{"compound": "trigonal GeSn", "space_group": "P3m1", "method": "PBE+D3", "near-Fermi-level density of states (DOS, window half-width ≈ 0.2 eV) [states/eV per atom]": 0.144}
{"compound": "cubic PdSi", "space_group": "P2₁3", "method": "PBEsol", "near-Fermi-level density of states (DOS, window half-width ≈ 0.2 eV) [states/eV per atom]": 0.324}
{"compound": "tetragonal CHfNTi(110) slab", "space_group": "P4/mmm", "system": "4.4 Å film", "method": "PBEsol", "near-Fermi-level density of states (DOS, window half-width ≈ 0.2 eV) [states/eV per atom]": 0.329}
{"compound": "Ru2Al3", "space_group": "I4/mmm", "system": "(001) surface, 21.4 Å film", "method": "LDA", "remark": "doubtful", "near-Fermi-level density of states (DOS, window half-width ≈ 0.2 eV) [states/eV per atom]": 0.223}
{"compound": "cubic V(110) slab", "space_group": "Im-3m", "system": "8.4 Å film", "method": "PBE", "near-Fermi-level density of states (DOS, window half-width ≈ 0.2 eV) [states/eV per atom]": 1.585}
{"compound": "AuCuSn2", "space_group": "Pnnm", "system": "(010) surface, 14.6 Å film", "method": "PBEsol", "near-Fermi-level density of states (DOS, window half-width ≈ 0.2 eV) [states/eV per atom]": 0.403}
{"compound": "rhombohedral AgInSSe(11-20) slab", "space_group": "R3m", "system": "5.8 Å film", "method": "LDA", "near-Fermi-level density of states (DOS, window half-width ≈ 0.2 eV) [states/eV per atom]": 0.494}
{"compound": "monoclinic MoS₄Sn", "space_group": "C2/m", "system": "2D slab, 1 layer", "method": "LDA", "near-Fermi-level density of states (DOS, window half-width ≈ 0.2 eV) [states/eV per atom]": 0.361}
{"compound": "tetragonal Ir₂NiSi₆(100) slab", "space_group": "I4/mmm", "system": "7.9 Å film", "method": "vdW-DF-cx", "remark": "doubtful", "near-Fermi-level density of states (DOS, window half-width ≈ 0.2 eV) [states/eV per atom]": 0.322}
{"compound": "orthorhombic MoW₅(010) slab", "space_group": "Cmmm", "system": "6.8 Å film", "method": "PBEsol", "remark": "doubtful", "near-Fermi-level density of states (DOS, window half-width ≈ 0.2 eV) [states/eV per atom]": 0.953}
{"compound": "orthorhombic MoO₄W(010) slab", "space_group": "Cmmm", "system": "3.5 Å film", "method": "r²SCAN", "near-Fermi-level density of states (DOS, window half-width ≈ 0.2 eV) [states/eV per atom]": 0.772}
{"compound": "tetragonal NNbTa(100) slab", "space_group": "P4/nmm", "system": "7.8 Å film", "method": "PBE", "near-Fermi-level density of states (DOS, window half-width ≈ 0.2 eV) [states/eV per atom]": 0.739}
{"compound": "B2 AuMg(110) slab", "space_group": "Pm-3m", "system": "11.5 Å film", "method": "PBE", "near-Fermi-level density of states (DOS, window half-width ≈ 0.2 eV) [states/eV per atom]": 0.333}
{"compound": "1T-PtSe₂", "system": "2D slab, 3 layers", "method": "vdW-DF-cx", "remark": "doubtful", "near-Fermi-level density of states (DOS, window half-width ≈ 0.2 eV) [states/eV per atom]": 0.182}
{"compound": "trigonal HfSeTe", "space_group": "P3m1", "method": "PBEsol", "near-Fermi-level density of states (DOS, window half-width ≈ 0.2 eV) [states/eV per atom]": 0.191, "⟨vF⟩ [10⁵ m/s]": 4.206}
{"compound": "orthorhombic GeNiPdSi(100) slab", "space_group": "Pmn2₁", "system": "7.0 Å film", "method": "PBE", "near-Fermi-level density of states (DOS, window half-width ≈ 0.2 eV) [states/eV per atom]": 0.382}